Calculated properties

Pd2RhTe6 (C2/m) / r2SCAN+rVV10 / real part of the dielectric function at 633 nm: -3.9 / imaginary permittivity ε″ at 633 nm: 23
AgZn15 (P-6m2) / r2SCAN / real part of the dielectric function at 633 nm: -21 / imaginary permittivity ε″ at 633 nm: 50